| Formula | Space group | Method | Result |
|---|---|---|---|
| Ba3Sr4O7 | Immm | GW (G0W0@r²SCAN) | calculated least direct gap 4.53 eV; quasiparticle weight at valence top 0.76; quasiparticle weight at conduction bottom 0.84; calculated band gap with spin-orbit coupling 4.45 eV; calculated least direct gap with spin-orbit coupling 4.47 eV |
| Sc3FeSn3 | C2/m | DFT (r2SCAN) | states at Fermi level with spin-orbit coupling 0.54 per eV per atom |
| Zr₃GeN | Cmcm | DFT (r2SCAN) | mean Bader basin volume (Zr) 15.6 Å³; mean Bader basin volume (Ge) 24.8 Å³; mean Bader basin volume (N) 12.7 Å³ |
| La₄RuZn₂ | C2/m | DFT (r2SCAN) | interband ε2 (3 eV) 12; interband ε2 (5 eV) 5.9 |
| KZn3(CO3)4 | R32 | DFT (r2SCAN) | field gradient Vzz (K) -2.75 ×10²¹ V/m²; field gradient's asymmetry (K) 0.00; quadrupole coupling size (K) 4.00 MHz; highest NQR line (K) 2.00 MHz; field gradient Vzz (Zn) 1.98 ×10²¹ V/m²; field gradient's asymmetry (Zn) 0.20 |
| Sc₃ZrO₆ | P2₁/m | DFT (r2SCAN) | interband ε2 (3 eV) 0.53; interband ε2 (5 eV) 0.51 |
| Cs₂SrPa₂O₇ | I4/mmm | DFT (r2SCAN) | gap slope with pressure -4.0 meV/GPa; calculated gap slope with log volume 0.25 eV; calculated least direct gap slope with log volume 0.42 eV; hydrostatic bulk modulus 62.7 GPa |
| BaCu₂Zn₂ | C2/c | DFT (r2SCAN) | shear modulus 11.9 GPa; Young's modulus 32.9 GPa; Poisson ratio 0.39; density 6.18 g/cm³; hydrostatic bulk modulus 43.6 GPa; universal anisotropy index 5.7 |
| Gd₃RhAu₂In₃ | P-62m | DFT (r2SCAN) | plasma frequency 2.46 eV; rms Fermi velocity 3.03 ×10⁵ m/s; resistivity times mean free path 27.5 ×10⁻¹⁶ Ω m²; lowest plasma frequency 2.15 eV; highest plasma frequency 2.97 eV; resistivity times mean free path along best axis 18.1 ×10⁻¹⁶ Ω m² |
| HfZr₂Ga₉ | P4/mmm | DFT (r2SCAN) | absorption of a small sphere in water (400 to 700 nm) 14 μm²/μm³; absorption of a small sphere in water (700 to 1350 nm) 3.2 μm²/μm³ |
| Y₅ZrCu₄ | P4/mmm | DFT (r2SCAN) | nearest neighbours (Y–Cu) 2.98 Å; nearest neighbours (Y–Zr) 3.39 Å |
| SrAl₂Br₈ | P2/c | r²SCAN+rVV10 | quadrupole coupling size (Al) 1.69 MHz; highest NQR line (Al) 0.500 MHz |
| C14H26MgO20S2 | P-1 | r²SCAN+rVV10 | distance to the next valence band 0.22 eV |
| BaGa₂Sb₂ | Pnma | r²SCAN+rVV10 shifted to the HSE06 gap | calculated onset above band gap 0.09 eV; onset of direct absorption at 10 per μm 1.48 eV; direct absorption at 589 nm 22 per μm; efficiency of an ideal solar cell 0.5 μm thick by direct absorption 11.0 % |
| Ti₂Nb₃Ru | P6₃/mmc | DFT (r2SCAN) | permittivity at 633 nm (ε1) -5.4; permittivity at 633 nm (ε2) 25 |
| In₂Te₂Se | Cc | r²SCAN+rVV10 | electron effective mass 0.16 m_e |
| CsEuZnSe3 | Cmcm | r²SCAN+rVV10 | electrons per atom (filled shells, Cs 5p) 6.0; band centre from the Fermi level (filled shells, Cs 5p) -7.96 eV; electrons per atom (filled shells, Eu 5d) 1.9; electrons per atom (filled shells, Eu 4f) 6.5; band centre from the Fermi level (filled shells, Eu 4f) -0.82 eV; electrons per atom (filled shells, Zn 3d) 10 |
| Lu₃Ir | Pnma | DFT (r2SCAN) | formation energy -0.66 eV/atom |
| Ca2YZrAs4 | P2/m | DFT (r2SCAN) | mean Bader charge (Ca) 1.43 e; mean Bader charge (Y) 1.80 e; mean Bader charge (Zr) 1.84 e; mean Bader charge (As) -1.62 e |
| FeNiRuAl | F-43m | DFT (r2SCAN) | interband ε2 (0.5 eV) 28; interband ε2 (0.75 eV) 21; interband ε2 (1 eV) 12; interband ε2 (1.25 eV) 14; interband ε2 (1.5 eV) 22; interband ε2 (2 eV) 27 |
| LaTiOSe2 | C2/m | DFT (r2SCAN) | shear modulus 48.1 GPa; Young's modulus 123 GPa; Poisson ratio 0.28; density 6.04 g/cm³; hydrostatic bulk modulus 92.8 GPa; universal anisotropy index 0.26 |
| ThCu₂Si₂ | I4/mmm | DFT (r2SCAN) | colour CIELAB (L*) 77; colour CIELAB (a*) -1; colour CIELAB (b*) -2; colour CIELAB (C*) 2 |
| HfBi4 | P4/mcc | r²SCAN+rVV10 | volume 30.3 Å³/atom |
| BaMnSe₃ | P2₁/m | r²SCAN+rVV10 | electrons per atom (filled shells, Ba 5p) 6.0; band centre from the Fermi level (filled shells, Ba 5p) -13.03 eV; electrons per atom (filled shells, Mn 3d) 5.4; band centre from the Fermi level (filled shells, Mn 3d) -3.17 eV; electrons per atom (filled shells, Se 4p) 4.8; band centre from the Fermi level (filled shells, Se 4p) -2.57 eV |